Calculated properties

Formula	System	Theory	Remark	⟨Z*_aa⟩ of N [e]	Mean Born charge of nitrogen in the b direction [e]	Born effective charge along c averaged over all N ions [e]
perovskite-phase SrTiO3 with Ta occupying 1 of the Ti sites and N occupying 1 of the O sites in 4 formula units	lowest-energy configuration found, zero stress, space group P4, pseudocubic axes with a ≤ b ≤ c	PBEsol on r²SCAN+rVV10 geometries	not checked against measurements	-2.34	-2.34	-7.26
perovskite CaTiO3 with 1 Nb for Ti and 1 N for O in 8 formula units	lowest arrangement found, stress-free, space group P1, pseudocubic axes a ≤ b ≤ c	PBEsol on r²SCAN+rVV10 geometries	not checked against measurements	-2.03	-2.05	-6.45